| crystal | case | theory | remark | base-10 logarithm of the per-site rate (s⁻¹, per free site) of barrier crossing from the gas at 1 Torr and 400 °C | base-10 logarithm of the per-site rate (s⁻¹, per free site) of barrier crossing from the gas at 1 Torr and 600 °C | base-10 logarithm of the per-site rate (s⁻¹, per free site) of barrier crossing from the gas at 1 Torr and 800 °C | base-10 logarithm of the per-site rate (s⁻¹, per free site) of barrier crossing from the gas at 1 Torr and 1000 °C | log10 of the rate constant in s⁻¹ from the adsorbed state at 400 °C | log10 of the rate constant in s⁻¹ from the adsorbed state at 600 °C |
|---|---|---|---|---|---|---|---|---|---|
| Si(001)-(2×1)-H surface with SB steps (rebonded) | reaction SiHCl3(g) + H* → SiHCl2* + HCl(g) (exchange with a surface group; the two bonds swap partners) at a surface Si atom that is rebonded to a step, 4.73 nm² surface cell | transition-state theory on ωB97M-V//r²SCAN+rVV10 with a CCSD(T) cluster correction | not checked against measurements | -11.1 | -7.9 | -5.9 | -4.5 | -2.8 | 0.8 |